First-principles data

Calculations on the magnesium titanium vanadium oxide Mg$_{14}$TiVO$_{16}$ (Pmmm) with r²SCAN+U yield an average QTAIM charge of Mg of 1.74 e, an average QTAIM charge of Ti of 1.51 e, an average QTAIM charge of V of 1.45 e and an average QTAIM charge of O of -1.71 e.
With r2SCAN meta-GGA, we obtain for the lutetium cobalt silicide Lu$_2$Co$_3$Si$_5$ (C2/c) an average QTAIM charge of Lu of 1.64 e, an average QTAIM charge of Co of -0.85 e and an average QTAIM charge of Si of -0.15 e.
With r2SCAN meta-GGA, we obtain for ZrPdZn$_2$ intermetallic (F$\bar{4}$3m) an average QTAIM charge of Zr of 1.53 e, an average QTAIM charge of Pd of -1.21 e and an average QTAIM charge of Zn of -0.16 e.
Calculations on Mg$_4$HfIn$_7$ intermetallic (P$\bar{3}$m1) with r2SCAN meta-GGA yield an average QTAIM charge of Mg of 1.39 e, an average QTAIM charge of Hf of 0.73 e and an average QTAIM charge of In of -0.90 e.